Calculated properties

We ran RPBE on H at the Rh(111)/TaN(0001) coincidence interface with Ta-terminated WC-type TaN (one solute atom per 1.00 nm², matched at 16:13 surface cells, rotated by 13.9°, TaN strained by 1.5% and 1.5%) (remark: the same calculation in r2SCAN missed its lab check; an idealized interface, with no sites tried inside the TaN; the conductor would break within itself first) and found that its Rice-Wang ΔW_sep per solute, solute retained on the cleaved Rh surface (< 0 embrittling) is -0.36 eV. When Ni at the coincidence interface of Cu(111) with cubic (3C) SiC(111) terminated by Si (one solute atom per 0.72 nm², matched at 13:9 surface cells, rotated by 13.9°, SiC strained by -1.4% and -1.4%) is calculated with PBEsol (remark: the same calculation in r2SCAN missed its lab check; an idealized interface, with no sites tried inside the SiC; the conductor would break within itself first; includes a transfer of charge that parted faces wouldn't have), the Rice-Wang strengthening energy per solute atom (positive = strengthening, negative = embrittling), solute remaining on the SiC surface is 0.35 eV. When H at the coincidence interface of Ru(0001) with β-Si3N4(0001) (one solute atom per 1.58 nm², matched at 25:3 surface cells, rotated by 30°, Si3N4 strained by 2.6% and 2.6%) is calculated with RPBE (remark: the same calculation in r2SCAN missed its lab check; an idealized interface, with no sites tried inside the Si3N4), the Rice-Wang ΔW_sep per solute, solute retained on the cleaved Ru surface (< 0 embrittling) is -0.26 eV. We ran PBEsol on Ti at the Σ9 symmetric tilt grain boundary with [1-10] tilt axis and (221) habit plane in fcc Cu (one solute atom per 0.77 nm²) (remark: only its sign in r2SCAN was checked against measurements) and found that its Rice-Wang change in cleavage work per impurity atom (negative when embrittling), impurity at its minimum-energy site on either cleaved surface is -0.02 eV. When Mo at the Σ7 (0001) twist grain boundary in hcp Ru (one solute atom per 1.33 nm²) is calculated with PBEsol (remark: only its sign in r2SCAN was checked against measurements), the Rice-Wang embrittlement energy per solute atom, signed negative for embrittlers and positive for cohesion enhancers, solute not redistributed after cleavage is 0.03 eV. We ran r²SCAN on RuAl(110) / TaN(0001) (WC type, Ta-terminated) coincidence interface containing interstitial C (one solute atom per 1.51 nm², matched at 6:10 surface cells, rotated by 24.7°, TaN strained by 1.6% and -0.5%) (remark: this method missed its lab check; an idealized interface, with no sites tried inside the TaN; a lower, rearranged form isn't counted; the host has moments that may be an artifact; the conductor would break within itself first) and found that its Rice-Wang strengthening energy per solute atom (positive = strengthening, negative = embrittling), solute remaining on the TaN surface is -0.49 eV and its change in Griffith work of interfacial separation due to the solute, per unit area, solute on the TaN free surface after cleavage is -0.05 J/m^2. We ran PBEsol on N at the Σ5 (001) twist grain boundary in bcc Mo (one solute atom per 0.99 nm²) (remark: only its sign in r2SCAN was checked against measurements) and found that its Rice-Wang change in cleavage work per impurity atom (negative when embrittling), impurity at its minimum-energy site on either cleaved surface is -0.48 eV. When interstitial O at the metastable form of the coincidence interface of Al-terminated θ-CuAl2(001) with Ta-terminated WC-type TaN(0001) (one solute atom per 1.08 nm², matched at 3:15 surface cells, rotated by 15°, TaN strained by 0.1% and -3.7%) is calculated with RPBE (remark: the same calculation in r2SCAN missed its lab check; an idealized interface, with no sites tried inside the TaN; the clean interface may be only metastable; the conductor would break within itself first; the fracture surfaces are metastable), the Rice-Wang strengthening energy per solute atom (positive = strengthening, negative = embrittling), solute remaining on the TaN surface is -1.14 eV. We ran PBEsol on H at the coincidence interface of Mo(110) with Ru(0001) (one solute atom per 1.05 nm², matched at 15:16 surface cells, rotated by 24.7°, Ru strained by 3% and 0.9%) (remark: the same calculation in r2SCAN missed its lab check; an idealized interface, with no sites tried inside the Ru) and found that its Rice-Wang ΔW_sep per solute, solute retained on the cleaved Mo surface (< 0 embrittling) is -0.80 eV. We ran PBEsol on Co at the Σ5 symmetric tilt grain boundary on the (310) plane with [001] tilt axis in fcc Rh (one solute atom per 0.91 nm²) (remark: only its sign in r2SCAN was checked against measurements) and found that its Rice-Wang change in cleavage work per impurity atom (negative when embrittling), impurity at its minimum-energy site on either cleaved surface is -0.02 eV. When interstitial H at the coincidence interface of tetragonal MoSi2(110) with N-terminated TiN(111) (one solute atom per 0.71 nm², matched at 4:9 surface cells, rotated by 0.1°, TiN strained by 0.9% and 0.6%) is calculated with PBEsol (remark: the same calculation in r2SCAN missed its lab check; an idealized interface, with no sites tried inside the TiN; the fracture surfaces are metastable), the Rice-Wang strengthening energy per solute atom (positive = strengthening, negative = embrittling), solute remaining on the TiN surface is -1.19 eV. When Ru substituting for Al at the Σ5 (310)[001] symmetric tilt grain boundary in CsCl-type NiAl (one solute atom per 0.78 nm²) is calculated with RPBE (remark: not checked against measurements), the Rice-Wang change in cleavage work per impurity atom (negative when embrittling), impurity at its minimum-energy site on either cleaved surface is 0.25 eV. When P replacing W at the (112)[1-10] STGB in C11b WSi2 (one solute atom per 0.82 nm²) is calculated with PBEsol (remark: not checked against measurements), the Rice-Wang change in cleavage work per impurity atom (negative when embrittling), impurity at its minimum-energy site on either cleaved surface is -2.05 eV. We ran RPBE on substitutional S on Sc sites at the Al3Sc(111)/TaN(0001) interface (WC-type TaN, Ta-terminated) (one solute atom per 0.87 nm², matched at 1:4 surface cells, rotated by 0°, TaN strained by -1.6% and -1.6%) (remark: the same calculation in r2SCAN missed its lab check; an idealized interface, with no sites tried inside the TaN; the conductor would break within itself first) and found that its Rice-Wang strengthening energy per solute atom (positive = strengthening, negative = embrittling), solute remaining on the TaN surface is -2.27 eV. When phosphorus at the coincidence-lattice interface between Rh(111) and the N-terminated (000-1) face of wurtzite-structure AlN (one solute atom per 0.75 nm², matched at 4:3 surface cells, rotated by 30°, AlN strained by -0.1% and -0.1%) is calculated with PBEsol (remark: the same calculation in r2SCAN missed its lab check; an idealized interface, with no sites tried inside the AlN; includes a transfer of charge that parted faces wouldn't have), the Rice-Wang strengthening energy per solute atom (positive = strengthening, negative = embrittling), solute remaining on the AlN surface is -2.11 eV. When boron segregated at the Mo(110)∥TiN(001) coincidence interface (one solute atom per 0.84 nm², matched at 12:10 surface cells, rotated by 26.2°, TiN strained by -1.9% and -4.1%) is calculated with PBEsol (remark: the same calculation in r2SCAN missed its lab check; an idealized interface, with no sites tried inside the TiN; the fracture surfaces are metastable), the Rice-Wang strengthening energy per solute atom (positive = strengthening, negative = embrittling), solute remaining on the TiN surface is 4.39 eV.